Calculated properties

| formula | system | theory | remark | result |
|---|---|---|---|---|
| amorphous InGaZnO₄ with a low mass density of 5.53 g cm⁻³ | Ga atom (bonded to 5 O; 3.53 Å from the defect) at an O vacancy holding one H (charge +1; as H on metal; the missing O was bonded to 1 In and 2 Ga; nearest metals Ga at 1.7 Å, In at 2.2 Å, Ga at 2.5 Å, Zn at 3.0 Å and Ga at 3.5 Å) | DFT-r2SCAN | not checked against measurements; a learned potential made the glass; without the cell's charged background, about 0.2 eV higher per unit of positive charge; with the core hole its sign may differ | initial-state Ga 1s core-level binding energy shift relative to the Ga average in the defect-free film 0.50 eV; change in the atom's initial-state Ga 1s binding energy on introducing the defect 0.07 eV |
| clean tungsten (110) surface | Si2Cl6 adsorbed on a full inhibitor layer of aniline (bound by aniline → C6H6N* + ½ H2; 2.0 per nm²), surface cell area 1.48 nm², p = 10 Pa | transition-state theory on rev-vdW-DF2//r2SCAN+rVV10 | not checked against measurements; with estimated vibrations | log10 of the fractional coverage of physisorbed or chemisorbed intact molecules in equilibrium with the gas at 400 °C, not counting reactions 0.0 |
| clean copper (111) surface | 1,2,4-triazole adsorbed, surface cell area 0.88 nm², p = 10 Pa | transition-state theory on rev-vdW-DF2//r2SCAN+rVV10 | this method missed its lab check on desorption | log10 of the fractional coverage of physisorbed or chemisorbed intact molecules in equilibrium with the gas at 250 °C, not counting reactions -5.7 |
| dissociative electron attachment to gas-phase ZrCl(NH₂)₃ yielding Zr(NH₂)₃⁻ + Cl | - | CCSD(T)//ωB97X-D3(BJ) | not checked against measurements | thermodynamic threshold energy at 0 K 4.91 eV |
| amorphous ternary oxide containing indium and gallium in a mole ratio of 3 to 1 | O atom (bonded to 2 Ga; to 1 In and 2 Ga without the defect; 2.47 Å from the defect) at an O vacancy (charge 0; the missing O was bonded to 1 In and 2 Ga; nearest metals Ga at 2.0 Å, In at 2.0 Å, Ga at 2.7 Å, Ga at 3.2 Å and In at 3.5 Å) | DFT-r2SCAN | such values missed their lab check; a learned potential made the glass | C_Q(¹⁷O) -4.57 MHz; EFG tensor asymmetry 0.53 |
| WO₃(001) (monoclinic phase, bare surface) | etch step NF3(g) → 2 F (each on 1 W) + NF (on 1 O) (NF3 breaking its N-F bond), simulation cell with a 1.08 nm² cross-section parallel to the surface | ωB97M-V//r2SCAN+rVV10 | not checked against measurements | adsorption energy of the unreacted molecule (negative = exothermic) -0.47 eV; reaction energy with the separated reactants as the zero of energy -2.03 eV |
| ZnO:Nb (P63mc, [Nb] = 2.6×10²¹ cm⁻³, 6.25% of Zn sites) | periodically repeated neutral dopants, lattice constants fixed at the undoped r2SCAN values, no SOC | DFT-r2SCAN | not checked against measurements | mean energy of the second-lowest majority-spin Nb d level in the conduction band (above the valence band edge) 4.64 eV; bottom of the second-lowest majority-spin Nb d level in the conduction band (above the valence band edge) 4.17 eV; top of the second-lowest majority-spin Nb d level in the conduction band (above the valence band edge) 5.78 eV; filling of the second-lowest majority-spin Nb d level in the conduction band 0.0 %; share on Nb of the second-lowest majority-spin Nb d level in the conduction band 51 % |
| a-HfO₂ slab with 6.7 surface OH per nm² | reaction Hf(NMe2)4 → HfC8H24N4(H)* (in which the surface's O-H bond parts, with what it took from the surface in brackets; Hf(NMe2)4 = tetrakis(dimethylamido)hafnium) at a full inhibitor layer of bis(dimethylamino)dimethylsilane (bound by SiMe2(NMe2)2 + H* → SiC4H12N* + C2H7N; 1.7 per nm²), cell footprint 1.19 nm² | HSE06-D3(BJ)//r2SCAN+rVV10 | not checked against measurements; one patch of a glass that a learned potential made | ΔE‡ relative to the separated reactants -0.33 eV; transition-state energy relative to the adsorbed state 0.70 eV; inhibitor-induced shift in transition-state energy (inhibited minus uninhibited surface, each at its best site) 2.15 eV |
| unimolecular decomposition of BiH₂(g) to BiH(g) and H(g) | - | r2SCAN-D4//ωB97X-D3(BJ) | not checked against measurements | dissociation energy at 0 K 2.12 eV |
| amorphous oxide with a metal composition of In:Ga:Zn = 2:1:1 | O atom (bonded to 2 In and 1 Ga at 1.83 to 2.16 Å), undefected host, quenched structure no. 7 | LAK on r2SCAN geometries | such values missed their lab check; a learned potential made the glass | C_Q(¹⁷O) 4.98 MHz |
| amorphous ternary oxide containing indium and zinc in a mole ratio of 1 to 3 | In atom (with a share of the trapped electrons; neighbours O at 2.20, 2.25, 2.26, 2.27 and 2.38 Å; nearest metal Zn at 2.72 Å; 2.13 Å from the defect) at an O vacancy holding one H (charge -1; as H on metal; the missing O was bonded to 1 In and 3 Zn; nearest metals Zn at 1.5 Å, Zn at 2.0 Å, Zn at 2.1 Å, In at 2.1 Å and In at 3.5 Å) | DFT-r2SCAN | not checked against measurements; a learned potential made the glass; it may ionize in a larger cell; metals trap two of the electrons, and in HSE06 such forms are almost never as stable as charge +1; without the cell's charged background, about 0.2 eV higher per unit of positive charge; with the core hole its sign may differ | initial-state In 1s core-level binding energy shift relative to the In average in the defect-free film 0.16 eV; change in the atom's initial-state In 1s binding energy on introducing the defect 0.08 eV |
| AlN(0001), with NH2 on three in four of the top Al atoms and NH3 on the rest | surface N atom (bonded to 2 H, N and Al; donating 2 H bonds to N; level with the adsorbate-free surface's top heavy atom) beside reacted F2 (split into HF (with H from the slab, with no bond to the surface) and F (on Al)), coverage 1.00 per nm² | r2SCAN ΔSCF on r2SCAN+rVV10 geometries | its lab check passed, but had no case like this; the slab has an unscreened polarization field; other products may be lower | final-state contribution to the N 1s core-level shift relative to the substrate peak 0.97 eV |